With r²SCAN, we obtain for interstitial carbon diffusion in rhombohedral LaAlO₃ (path: the lowest for long-range travel within one plane, charge +4) (remark: rough, as the host's stress is far from linear; a rival form or path lies close; depends on the cell's size; not checked against measurements) a diffusion barrier at -1.5% volume change under isotropic (hydrostatic) strain of 2.102 eV, a diffusion barrier at +1.5% volume change under isotropic (hydrostatic) strain of 1.963 eV, an E_m at +2% biaxial (001) in-plane strain of 2.327 eV and a minimum hopping barrier among orientations at ε = -1% under uniaxial stress σ ∥ [100] of 2.048 eV.

With GGA-PBEsol, we obtain for the band of the Si-H stretch of SiH bonded to three C (the higher in wavenumber of 2 such; 2 modes per cell) at the reacting site after the step Si-H* + HfCl4 → Si-HfCl3* + HCl on 4H-SiC(0001):H (1 H per top Si) (1.0 nm² cell) (remark: not checked against measurements; the product may have lower forms) a surface-normal component of the infrared intensity per cell of 6.7 km/mol.

With PBE0-D3(BJ)//ωB97X-D3(BJ), we obtain for the gas-phase dissociative ionization e⁻ + InMe(NCO) → In(NCO) + CH3⁺ + 2 e⁻ (remark: not checked against measurements) an E_th (thermochemical, 0 K) of 10.66 eV.

Calculations on H_i near the a-HfO₂/a-In₂O₃ interface (5.4 Å into the amorphous HfO2 from interface 2, bonded to 1 O at charge +1, bonded to 2 Hf at charge -1) with r²SCAN (remark: one site in one model; the same calculation in HSE06 missed its lab check) yield an effective correlation energy U_eff at charge state 0 of -3.83 eV.

With PBE0-D3(BJ)//ωB97X-D3(BJ), we obtain for gaseous Os(OH)⁻ (quintet, anion of: hydroxoosmium) a relative electronic energy of the triplet (quintet = 0) of 0.39 eV.

Calculations on the gas-phase dissociative electron attachment e⁻ + Si(NMe2)(OEt) → Si(NMe2) + OEt⁻ with B2GP-PLYP-D3(BJ)//ωB97X-D3(BJ) (remark: not checked against measurements) yield an E_th (thermochemical, 0 K) of 2.95 eV.

With LAK on r2SCAN geometries, we obtain for an O atom (neighbours Ga at 1.85 Å (which has 4 O), Zn at 1.91 Å (3 O), Ga at 1.92 Å (3 O); 3.11 Å from the defect) at an O vacancy holding two H (charge +1; as H2; the missing O was bonded to 1 Ga and 2 Zn; nearest metals Ga at 1.8 Å, Zn at 2.6 Å, Zn at 2.8 Å, In at 3.1 Å and Ga at 3.7 Å) in low-density non-crystalline InGaZnO₄ (mass density 4.75 g/cm³) (remark: a learned potential made the glass; the structure isn't a minimum in HSE06; this form is never the stable one in HSE06) a s-orbital spin population in the atom's PAW sphere of 0.011 electrons and a n_p↑ − n_p↓ within the atomic PAW sphere of 0.070 electrons.

Calculations on CaRh₂Ge₂ [I4/mmm] with RPBE + Boltzmann transport (remark: the same calculation in r2SCAN missed its lab check) yield an a-axis phonon-limited resistivity at 373 K of 24.0 μΩ·cm, a c-axis phonon-limited resistivity at 373 K of 13.2 μΩ·cm and a directionally averaged electron-phonon resistivity at 373 K of 18.9 μΩ·cm.